| formula | system | theory | remark | segregation energy from a substitutional site in bulk WSi2 (negative if bound) [eV] |
|---|---|---|---|---|
| Al on the Si site at the (114)[1$\bar{1}$0] symmetric tilt grain boundary in C11b WSi$_2$ | substituting for Si 3.1 Å from the boundary plane, one solute atom per 0.82 nm² | r2SCAN | not checked against measurements | -0.02 |